1. ScAl3N4 [Pmm2], Si substituting for Al (site 1 of 2), 16.7% Si: GGA-PBE lattice constant a 3.160 Å, lattice constant b 6.441 Å, lattice constant c 4.472 Å, mean distance from the doped site to its 4 nearest neighbours 1.797 Å, change in volume per atom -1.791 %
2. (110)-oriented cubic LiI surface, 17.0 Å thick: GGA-PBEsol surface energy 0.23 J/m²
3. NbMoSe4 [Cm], sheet, 1 layer: vdW-DF-cx cleavage energy 0.46 J/m²
4. rock-salt PbSe, neutral selenium self-interstitial (Se$_{i}$), 32-atom supercell: r²SCAN largest shift of a host atom 0.577 Å
5. LaMn$_{2}$Si$_{2}$ (lanthanum manganese silicide) [I4/mmm], (101) face, 7.4 Å thick: r²SCAN density of states within about 0.2 eV of the Fermi level 0.538 states/eV per atom, spin polarisation near the Fermi level 9.23 %, largest spin moment on one atom 3.202 μB
6. HfTiSi$_{4}$ (hafnium titanium silicide) [F222], (110) face, 4.3 Å thick: GGA-PBE mean distance to the nearest neighbour 2.473 Å, distance between the film's outermost nuclei 3.091 Å, shortest distance between two atoms 2.403 Å
7. HgCd$_{2}$Mg$_{2}$Te$_{3}$Se$_{2}$ [C2]: r²SCAN volume 31.9 Å³ per atom
8. CdZnTe$_{2}$ (cadmium zinc telluride) [P3m1], (11-20) face, 4.5 Å thick: HSE06@PBE calculated band gap 3.11 eV
9. CdHg$_{2}$Zn$_{2}$Te$_{5}$ (cadmium mercury zinc telluride) [Imm2]: MACE-MPA-0 (machine-learned potential) bulk modulus 37 GPa
10. In$_{3}$AlGa$_{2}$N$_{6}$ (indium aluminum gallium nitride) [Cm]: GGA-PBEsol mean distance from Ga to its 4 nearest neighbours 1.974 Å, mean distance from Al to its 4 nearest neighbours 1.947 Å
11. TaWS$_{4}$ (tantalum tungsten sulfide) [Cm]: PBE+D3(BJ) density of states within about 0.2 eV of the Fermi level 0.405 states/eV per atom
12. MgCd$_{2}$Se$_{3}$ (magnesium cadmium selenide) [P3m1]: r²SCAN calculated widest gap near the Fermi level 1.444 eV, calculated gap between filled and empty levels 1.444 eV
13. half-Heusler RuTaSb, substitutional iridium impurity at the ruthenium site (IrRu), site fraction 1/8: vdW-DF-cx (remark: doubtful: it includes the strain energy of another functional's geometry) substitution energy 0.38 eV
14. In$_{2}$Ga$_{5}$P$_{7}$ (indium gallium phosphide) [Imm2], substitutional cadmium impurity at the indium site (CdIn), site fraction 1/4: GGA-PBEsol substitution energy 0.87 eV
15. CaPd$_{2}$Ge$_{2}$ (calcium palladium germanide) [I4/mmm], (100) face, 4.4 Å thick: PET-OMat-S (machine-learned potential) surface energy 0.81 J/m²
16. NbTa$_{2}$PC$_{2}$ [Pm]: GGA-PBEsol volume 13.6 Å³ per atom
17. (10-10)-oriented cinnabar-type HgSe surface, 13.5 Å thick: GGA-PBE ionization energy 5.57 eV; vs measured: HgSe (F-43m): ionisation energy = 5.8 eV (photoelectric threshold)
18. As4S3Se3 [Cm]: PBE0@PBE calculated band gap 1.87 eV; vs measured: As4S3Se3 (amorphous): optical gap = 2.0 eV
19. CdNiO$_{2}$ (cadmium nickel oxide) [P3m1], (11-20) face, 4.9 Å thick: DFT-LDA density of states within about 0.2 eV of the Fermi level 0.461 states/eV per atom, spin polarisation near the Fermi level -91.75 %, largest spin moment on one atom 1.459 μB
20. Ni$_{2}$Cu$_{3}$ intermetallic [R-3m], (10-11) face, 4.4 Å thick: GGA-PBE surface energy 1.88 J/m²
21. Sn$_{4}$S$_{4}$Te$_{3}$Se [P3m1], freestanding sheet, 1L: PBE+D3(BJ) formation energy -0.19 eV per atom
22. (11-20)-oriented AlGaNAs surface [P3m1], 7.1 Å thick: DFT-LDA (remark: doubtful: it includes the strain energy of another functional's geometry) surface energy 0.31 J/m²
23. Hf$_{3}$TiO$_{8}$ (hafnium titanium oxide) [Immm]: GGA-PBE formation energy -3.43 eV per atom
24. ZrTiO4 [Pmma]: DFT-LDA (remark: doubtful: it includes the strain energy of another functional's geometry) formation energy -3.58 eV per atom; vs measured: ZrTiO4 (Pbcn): formation enthalpy = -2024.1 kJ/mol (298 K)